{"compound": "AlF7Th", "space_group": "P212121, #19", "method": "r2SCAN meta-GGA", "E_form [eV per atom]": -4.14}
{"compound": "Ga2MgSe2Te2", "space_group": "C2, #5", "method": "r2SCAN+rVV10", "volume [A^3/atom]": 28.5}